Computed values

When H interstitial close to the Si(110)/SiO₂ interface (Δz = 2.2 Å into Si from interface 1, 2 Si bonded in the +1 state, 1 Si in the -1 state) is calculated with TASK (remark: one site in one model; one charge is only metastable; the same calculation in HSE06 missed its lab check), the transition level above valence band of Si (+1/0) is 1.07 eV.
When a Si dangling bond (Si_2O≡Si•) near the interface of the HfO₂/SiO₂ stack with Si(001) (model 2) (0.6 Å below the upper SiO₂/Si(001) interface (interface 1), in the Si) is calculated with TASK (remark: one site in one model; the same calculation in HSE06 failed its lab check), the transition level above valence band of Si (0/-1) is 0.84 eV.